Computed values

* Al16 Ru7 Sc6 [No. 225]: r2SCAN meta-GGA formation energy from the elements -0.7 eV/atom
* RbB2F7 [Cm]: r²SCAN+rVV10 formation energy from the elements -3.2 eV/atom
* Co1 In1 O3 [No. 161]: r²SCAN+U formation energy from the elements -1.5 eV/atom
* Li2TmTl5 [P4/mmm]: r2SCAN meta-GGA formation energy from the elements -0.2 eV/atom
* Cl3 Dy1 [No. 12]: r²SCAN+rVV10 formation energy from the elements -2.7 eV/atom [measured: formation enthalpy -996 kJ/mol (298 K)]
* CuAu3S2 [R-3m]: r²SCAN+rVV10 formation energy from the elements 0.0 eV/atom
* H1 Li2 N1 [No. 62]: r2SCAN meta-GGA formation energy from the elements -0.6 eV/atom [measured: H1 Li2 N1 (cubic): formation enthalpy -221 kJ/mol, or -0.573 eV/atom (298 K)]
* O6 Sb2 W1 [No. 14]: r²SCAN+rVV10 formation energy from the elements -1.9 eV/atom
* Ba2 O6 Pb1 Tl1 [No. 148]: DFT (PBEsol) formation energy from the elements -1.6 eV/atom
* Ba1 Cu2 O2 [No. 141]: r2SCAN meta-GGA formation energy from the elements -1.5 eV/atom
* Nb1 Pt2 Sn2 [No. 160]: r2SCAN meta-GGA formation energy from the elements -0.3 eV/atom
* Ca1 Cu1 I1 Te1 [No. 164]: HSE06+D3 formation energy from the elements -1.2 eV/atom
* BaCuSeF [P4/nmm]: HSE06 hybrid DFT formation energy from the elements -2.2 eV/atom
* Al2 B2 Mo2 Ni1 [No. 65]: r2SCAN meta-GGA formation energy from the elements -0.5 eV/atom
* Ru1 Si1 Zr1 [No. 189]: r2SCAN meta-GGA formation energy from the elements -1.0 eV/atom
* Cl2 Th1 [No. 164]: r²SCAN+rVV10 formation energy from the elements -2.1 eV/atom
* Hg2 Li1 Mg1 [No. 225]: r2SCAN meta-GGA formation energy from the elements -0.3 eV/atom
* H1 Rh3 Ta1 [No. 221]: r2SCAN meta-GGA formation energy from the elements -0.5 eV/atom
* As1 Ge1 [No. 194]: r²SCAN+rVV10 formation energy from the elements 0.0 eV/atom
* Cd2As3I [C2/c]: r²SCAN+rVV10 formation energy from the elements -0.3 eV/atom
* Ge2 Ni3 Sr1 [No. 194]: DFT-LDA formation energy from the elements -0.5 eV/atom
* Mg1 Nb2 O12 W2 [No. 146]: r2SCAN meta-GGA formation energy from the elements -2.6 eV/atom
* Co3 Hf1 [No. 221]: r2SCAN meta-GGA formation energy from the elements -0.1 eV/atom
* AgHg [P-6m2]: r2SCAN meta-GGA formation energy from the elements 0.1 eV/atom
* half-Heusler LiZnSb: HSE06 hybrid DFT formation energy from the elements -0.5 eV/atom
* Be2 Mg1 P2 [No. 164]: r2SCAN meta-GGA formation energy from the elements -0.6 eV/atom
* Ag3 Br4 Cu1 [No. 215]: r²SCAN+rVV10 formation energy from the elements -0.3 eV/atom
* Ge1 Ir1 Ti1 [No. 62]: r2SCAN meta-GGA formation energy from the elements -0.8 eV/atom
* Ag1 Lu1 S2 [No. 109]: HSE06 hybrid DFT formation energy from the elements -1.5 eV/atom
* Be1 P1 Ti1 [No. 189]: r2SCAN meta-GGA formation energy from the elements -0.7 eV/atom
* Bi2 I2 Mg1 [No. 166]: r²SCAN+rVV10 formation energy from the elements -0.7 eV/atom
* ordered LiMg0.5Cd0.5 [No. 216]: r2SCAN meta-GGA formation energy from the elements -0.2 eV/atom